1. gas-phase dissociation HfMeCl → HfMe + Cl: r2SCAN-D4//ωB97X-D3(BJ) (remark: not checked against measurements) ΔE_diss(0 K) 5.32 eV
2. Rh in Fm-3m, under a constant hydrostatic tension of 2 GPa, in shear on (111) along [11-2], other stresses relaxed, stress and strain counted from the hydrostatic state: r2SCAN relative volume change at 1.4% shear strain 0.0 %, relative volume change at 3.5% shear strain 0.1 %, relative volume change at 7% shear strain 0.3 %, relative volume change at 10.5% shear strain 0.5 %, relative volume change at 12.2% shear strain 0.7 %, relative volume change at 14% shear strain 0.9 %
3. isolated system of two neutral beryllium atoms, lowest electronic state found, head-on collision, by centre-of-mass energy: scalar-relativistic PBE0 (remark: not checked against measurements) classical turning point at 1 eV 1.652 Å, classical turning point at 3 eV 1.417 Å, classical turning point at 10 eV 1.054 Å, classical turning point at 30 eV 0.691 Å, classical turning point at 100 eV 0.4293 Å, classical turning point at 300 eV 0.2625 Å
4. Zn/Zr co-substituted wurtzite Al0.75Sc0.25N with cation-site fractions of 2.08% Zn and 2.08% Zr, stress-free, one quasi-random Al34Sc12ZrZnN48 cell: HSE06 (remark: the same calculation in r2SCAN+rVV10 missed its lab check) in-plane optical dielectric constant (perpendicular to c) 4.69, ε_zz^∞ (z ∥ c) 4.89
5. 4H-SiC, H-O pair (H_i–O_C), 4H polytype, charge +1, C1 symmetry, local vibrational mode: the highest of 4, mainly a stretch of Si-H: RPBE at r2SCAN's lattice (remark: the structure may be metastable in r2SCAN; rough, as the stretch pulls hard on its neighbours) harmonic wavenumber 2081 1/cm
6. clean W(110), reaction C5H14NSi* + NH3 → SiMe3(NMe2) + NH2* at a full inhibitor layer of (dimethylamino)trimethylsilane (bound by SiMe3(NMe2) → SiC5H14N* + ½ H2; 2.0 per nm²), 1.48 nm² cell: r2SCAN+rVV10 H–C separation at the saddle point for the bond that forms 1.43 Å, d_TS(N–H) of the bond cleaved in the reaction 1.37 Å, shorter of the two scissile carbon–tungsten bond distances at the transition state 2.48 Å, carbon–tungsten distance in the transition state for the longer of the two such bonds broken in the reaction 2.68 Å, d_TS(N–W) of the bond cleaved in the reaction 2.50 Å, lower bound on the imaginary frequency of the transition state 1243 1/cm
7. NHNH* → 2 NH* on Ru(10-11): harmonic transition-state theory on optB88-vdW//rev-vdW-DF2 (remark: the same calculation in rev-vdW-DF2 missed its lab check on barriers) log10(k_f/s⁻¹) at 200 °C 8.1, log10(k_f/s⁻¹) at 300 °C 9.0, log10(k_f/s⁻¹) at 400 °C 9.7, log10(k_rev/s⁻¹) at 300 °C, per site at unit coverages -7.2, log10 of the reaction probability per gas-surface collision at 300 °C 0.0
8. reaction Al(CH3CH(CH2)CH3)(N(CH3)2)* → Al(N(CH3)2)* + CH3CH(CH2)CH3* on Al-terminated γ-TiAl(110): RPBE//rev-vdW-DF2 (remark: this method puts whole depositions too far uphill) ΔE of reaction with adsorbates at infinite separation 0.76 eV
9. amorphous In-Ga-Zn oxide (In:Ga:Zn = 1:3:6), O atom (neighbours Zn at 1.97 Å (which has 4 O), Zn at 2.01 Å (5 O), Zn at 2.05 Å (5 O), In at 2.10 Å (6 O)), defect-free, quenched sample 1, 1 eV broadening, energy scale calibrated to ZnO's measured peak: r2SCAN with half a core hole (remark: not checked against measurements; a learned potential made the glass) maximum cross-section σ_max of the 1st of 3 O K-edge absorption peaks 1.11 Mb, peak absorption cross section at the oxygen K edge (2nd peak out of 3) 0.86 Mb, O K-edge XAS peak height (absolute cross section, 3rd of 3 peaks) 0.53 Mb
10. gas-phase reaction GaBr3(PMe3) → GaBr3 + PMe3: a collision-limit estimate on ωB97M-V//PBE0-D3(BJ) (remark: not checked against measurements) upper bound on log10(k∞/s⁻¹) at 200 °C 2.8, upper bound on log10(k∞/s⁻¹) at 300 °C 5.6, upper bound on log10(k∞/s⁻¹) at 400 °C 7.5
11. wurtzite AlN with Ga on 4.17% of the cation sites and La on 4.17% of the cation sites, stress-free, one quasi-random Al44Ga2La2N48 cell: LDA open-circuit LA velocity along c, v_L^D 10.09 km/s
12. V_O in a-In-Ga-Zn-O (In:Ga:Zn = 2:1:3), 162-atom sample no. 7: DD-PBE0 (remark: a learned potential made the glass; not checked against measurements) migration energy for long-range transport measured from the global-minimum site, charge state +2 1.52 eV
13. an extra N atom in amorphous Ru50Ta50, mean over cells, most stable site half filled in equilibrium with ideal N2 gas: PBEsol on rescaled r2SCAN geometries (remark: not checked against measurements; a learned potential made the glass) decimal logarithm of the gas-phase pressure in bar at 25 °C -61.7, decimal logarithm of the gas-phase pressure in bar at 100 °C -47.4, decimal logarithm of the gas-phase pressure in bar at 400 °C -22.3
14. initially bare Cu(111), then modified (added Br: 9.1 per nm²), recoil ejection of Br from the surface, kick along the outward normal to the Br atom, which has 1 Br-Cu bond to the surface and is outermost, 0.66 nm² cell at 0 K: PBEsol on r2SCAN geometries (remark: the same calculation in r2SCAN missed its lab check on differences between elements' cohesive energies) unrelaxed removal energy of neutral Br (all atoms fixed) 2.56 eV
15. SiH(NH2)2⁺ + H + 2e⁻ channel in electron ionization of gaseous SiH2(NH2)2: ωB97M-V//ωB97X-D3(BJ) (remark: not checked against measurements) thermochemical onset at 0 K 9.72 eV
16. amorphous SiO2, one N2 molecule, at one cell's bottleneck, in a ring of 7 Si and 7 O atoms, centred 2.08 Å from the nearest atom of the undisturbed glass, closest contact N to O 2.65 Å: r2SCAN on r2SCAN+rVV10 geometries (remark: not checked against measurements; a learned potential made the glass) permeation barrier (highest point on the lowest-barrier path through the glass, relative to the free gas) 1.07 eV, diffusion barrier (highest point on the lowest-barrier path through the glass, relative to the lowest-energy site) 1.12 eV
17. single N-for-O substitution in an amorphous oxide with cation composition In:Ga:Zn = 3:1:1, at an O site originally bonded to Zn at 1.92 Å, In at 2.06 Å, In at 2.08 Å: HISS (remark: a learned potential made the glass; not checked against measurements, and a related check on crystals missed; a single hole may be bound too weakly; one site in one model) effective U of the defect 0.48 eV
18. an isolated pair of neutral C and Mn atoms, lowest electronic state found, spin-unrestricted: scalar-relativistic MP2 (remark: unlike r2SCAN's) net number of unpaired spins at a separation of 0.7 Å 1, net number of unpaired spins at a separation of 0.9 Å 1, net number of unpaired spins at a separation of 1 Å 1, net number of unpaired spins at a separation of 1.3 Å 1, net number of unpaired spins at a separation of 1.4 Å 1
19. gaseous HfPhCl3, name: trichloro(phenyl)hafnium: binary-encounter-Bethe (BEB) theory on Hartree-Fock orbitals with an ωB97M-V threshold (remark: not checked against measurements; Hartree-Fock's electronic state may differ from DFT's) peak electron-impact TICS 24.5 Å², electron energy E_max at peak ionization cross section 73 eV
20. MoSi2 in I4/mmm, Ta diffusion via vacancies, on Mo's site, paired with a vacancy of Mo, rich limits set by the pure elements or spontaneous vacancies, ignoring other compounds: RPBE on r2SCAN geometries (remark: the same calculation in r2SCAN missed its lab check; may not be converged with the cell's size; a structure wasn't relaxed in its final electronic state; an upper bound; diffusion in real samples may be far faster) activation energy for diffusion including vacancy formation in the molybdenum-rich limit 9.43 eV, activation energy for diffusion including vacancy formation in the silicon-rich limit 8.05 eV
21. hydroxylated α-Al2O3(0001) (15.3 bridging OH/nm²), C atom (bonded to 3 H and O; one of 4 alike) of intact adsorbed Hf(OMe)4, coverage 0.73 per nm²: r2SCAN on r2SCAN+rVV10 geometries Bader charge on C in the ground state 0.54 e, q_Bader(C) with the core hole (hole charge included) -0.55 e, change in adsorbate Bader electron population from the ground state to the core-hole state (overestimates electron transfer) 0.09, spread of the C 1s initial-state shifts across like atoms (highest minus lowest) 0.36 eV
22. Mg single atom + V_S(top) + V_S(bottom), nearest pair, in free-standing 1T-HfS2 monolayer: HSE06+rVV10 on r2SCAN+rVV10 geometries (remark: the same calculation in r2SCAN+rVV10 missed its lab check) E_sheet + E_free atom − E_sheet+atom at the most stable site 1.63 eV, E_TS (through-sheet penetration, free atom = 0) 0.46 eV, energy change from an adatom on the pristine sheet to the most stable site -0.45 eV, transition-state energy of through-layer migration, adatom on the pristine layer as reference 1.65 eV
23. polar orthorhombic (Pca21) ZrO2 with Ga on 3.12% of the cation sites and F on 1.56% of the anion sites, stress-free, one quasi-random Zr31GaO63F cell, uniform polarization reversal with oxygen crossing the cation planes, through Pbcm: PBEsol (remark: the same calculation in r2SCAN+rVV10 missed its lab check; real films switch at far lower fields) intrinsic E_c from the steepest slope of the path (forward) 13.0 MV/cm, E_c (intrinsic, max. path slope, backward) 13.0 MV/cm
24. amorphous In-Ga-Zn oxide (In:Ga:Zn = 2:1:1), O atom (bonded to 3 In and 1 Zn; to 2 In and 1 Zn without the defect; 2.52 Å from the defect) at an O vacancy holding one H (charge -1; as H on metal; the missing O was bonded to 3 In and 1 Zn; nearest metals In at 2.0 Å, In at 2.1 Å, Zn at 2.3 Å, In at 2.5 Å and Zn at 3.3 Å): r2SCAN (remark: such values missed their lab check; a learned potential made the glass; it may ionize in a larger cell; metals trap two of the electrons, and in HSE06 such forms are almost never as stable as charge +1; includes a lasting rearrangement of the glass) electric quadrupole coupling constant C_Q of the O-17 nucleus -2.11 MHz, quadrupolar asymmetry parameter η_Q 0.37